LC-ωPBE run on Si3≡C• dangling bond near the SiO2/4H-SiC polar-face interfaces, model 4, 0.7 Å into the 4H-SiC from interface 2, the C face, (000-1), of 4H-SiC against SiO2, total charge 0, reaction: C• + H2 → C-H + H (remark: one path at one site in one model; the same calculation in HSE06 missed its lab check) finished: energy of the initial state with respect to the neutral dangling bond plus free H2 = 0.08 eV, energy at the top of the minimum-energy path relative to the unreacted neutral dangling bond and isolated H2 = 0.55 eV, final-state energy relative to the isolated neutral dangling bond and gas-phase H2 = 0.04 eV, reaction energy ΔE_r with non-interacting reactants and non-interacting products = -0.02 eV